{"compound": "reduced-density amorphous InGaZnO₄ (ρ = 5.53 g cm⁻³)", "system": "Ga atom (bonded to 4 O; 3.47 Å from the defect) at interstitial H (charge -1; as H on metal; nearest metals Ga at 1.7 Å, Ga at 2.0 Å, Zn at 2.9 Å, Ga at 2.9 Å and Ga at 3.4 Å)", "method": "DFT (r2SCAN)", "remark": "not checked against measurements; a learned potential made the glass; usually not the lowest form at this charge; includes a lasting rearrangement of the glass; without the cell's charged background, about 0.2 eV higher per unit of positive charge; with the core hole its sign may differ", "initial-state contribution to the Ga 1s binding energy shift from the average over Ga atoms in the defect-free film [eV]": -0.08, "initial-state gallium 1s core-electron binding energy minus that of the same atom without the defect [eV]": 0.06}